First-principles data

| Formula | Method | Remark | EA − EV [eV] |
|---|---|---|---|
| GaN doped to 10^15.2 cm⁻³ with magnesium, grown at 1180 °C in 10^0 bar of hydrogen with the anion chemical potential a fraction 1 of the way from the anion-poor to the anion-rich limit, and subsequently annealed at 900 °C | VASP (PBEsol with hybrid band edges) | hydrogen from H2 or its compound with the anion, whichever gives it the lower chemical potential | 0.529 |